Simulation summary

At the WC level, NbZr2TiO8 (niobium zirconium titanium oxide) (I-4) (remark: doubtful) shows an electronic density of states near the Fermi level (within about 0.4 eV) of 0.373 states/eV per atom. At the HSE03 level, Mg3HgSTe3 (P3m1) shows a calculated direct gap Eg,dir of 1.185 eV. At the DFT (PBE) level, FeNi3B3 (Cc) (+0.8% biaxial strain in the (001) plane) shows an electronic density of states near the Fermi level (within about 0.4 eV) of 0.587 states/eV per atom, a spin polarisation near the Fermi level of -18.45 %, a largest atomic spin magnetic moment of 1.254 μ_B, a strain-induced change in total energy of 1.450 meV atom⁻¹ and a mean in-plane stress (negative in compression) of 3.409 GPa. According to DFT (PBEsol), intermetallic W5Mo (Cmmm) has an average volume per atom of 15.7 A^3/atom. According to SevenNet-0 (machine-learned potential), La3Si2N3O4 (I-4m2) has a bulk elastic modulus of 177 GPa. According to r2SCAN meta-GGA, Pb2FeTaO6 (lead iron tantalate) (Fm-3m) (ferromagnetic (001) planes stacked antiferromagnetically) has an average volume per atom of 12.8 A^3/atom. At the DFT (PBE) level, intermetallic CoTi (Pm-3m) (same cell size and shape as CoFe) shows an average Fermi velocity of 3.563 10⁵ m/s. According to rev-vdW-DF2, CoPt2NiSi4 (cobalt platinum nickel silicide) (Pm) ((010)-plane biaxial strain: -2%) (remark: doubtful: the average over energy may be far from the value at the Fermi level itself, and can even change the other way) has an electronic density of states near the Fermi level (within about 0.2 eV) of 0.297 states/eV per atom. According to r2SCAN meta-GGA, LuZnFeO4 (lutetium zinc iron oxide) (R3m) (remark: doubtful: it includes the strain energy of another functional's geometry) has a ΔEf of -2.39 eV atom⁻¹. According to rev-vdW-DF2, PtCoSTe (R3m) has a ΔEf of -0.11 eV atom⁻¹. According to PET-MAD-S 1.6 (machine-learned potential), SiGe7 (Amm2) (remark: without LO-TO splitting) has a highest Γ-point phonon frequency of 378 cm-1. At the PET-OMat-S+D3(BJ) (machine-learned potential) level, Sc2PCl2Br (P2/m) shows a softest optical mode frequency at q = 0 (negative if unstable) of -62.90 cm-1. At the DFT (PBE) level, NiAl (P213) shows a lattice parameter along the a axis of 4.626 Å, a crystal density of 5.747 g/cm³, a ⟨dNN⟩ of 2.415 Å and a smallest separation between any nickel atom and another atom of 2.415 Å. When NiAl (Pm-3m) is measured, the density is 5.86 g/cm³. According to vdW-DF2, VPtS4 (C2/m) (remark: doubtful: it includes the strain energy of another functional's geometry) has a ΔEf of -0.74 eV atom⁻¹. According to DFT (PBEsol), Pt2PdNiGe4 (platinum palladium nickel germanide) (Pm) has a lattice parameter along the a axis of 5.609 Å, a lattice constant b of 3.616 Å, a length of lattice vector c of 6.058 Å, a crystal density of 11.43 g/cm³, a ⟨dNN⟩ of 2.439 Å and a lattice parameter β (conventional cell) of 90.10 degrees. According to DFT (PBE), Na7AgB4O10 (P1) has a calculated E_gap of 2.68 eV. At the MACE-MPA-0 (machine-learned potential) level, Si2P2O (Cmc21) ((001)-plane biaxial strain: +2%) shows an average volume per atom of 19.5 A^3/atom. At the PET-OMat-S (machine-learned potential) level, GeSi2P4 (P21/m) ((100)-plane biaxial strain: +2.4%) shows an average volume per atom of 23.1 A^3/atom. At the DFT (PBEsol) level, TiVC2 (titanium vanadium carbide) (Imma) shows an electronic density of states near the Fermi level (within about 0.4 eV) of 0.421 states/eV per atom. At the DFT (PBEsol) level, 2H-silicon ((10-10)-plane biaxial strain: -0.5%) (remark: doubtful: the gap is so narrow that the bands may be inverted) shows an effective mass of electrons of 0.27 m0. Experimentally, unstrained Si (phase not stated) has an electron mass of 0.19 m_e (light electrons (smaller of two masses)). According to PET-MAD-S 1.6 (machine-learned potential), BaSrZr2O6 (barium strontium zirconium oxide) (P4/mmm) (at a pressure of 12 GPa) has an average volume per atom of 13.6 A^3/atom. At the DFT (PBEsol) level, intermetallic FeMn2Ni3 (P4mm) shows a crystal density of 9.027 g/cm³, a ⟨dNN⟩ of 2.426 Å, a lattice parameter along the a axis of 2.426 Å, a length of lattice vector c of 10.69 Å and a mean Mn-site bond distance (CN = 12) of 2.459 Å. According to PBE+D2, Nb2O3Se (P3m1) (-1.5% biaxial strain in the (0001) plane) has an electronic density of states near the Fermi level (within about 0.2 eV) of 1.047 states/eV per atom. According to DFT (PBEsol), Sc2InAlN4 (scandium indium aluminum nitride) (R-3m) (ε_[0001] = +1%, uniaxial) has a strain-induced change in total energy of 1.229 meV atom⁻¹ and an axial stress under uniaxial loading (tensile positive) of 3.845 GPa.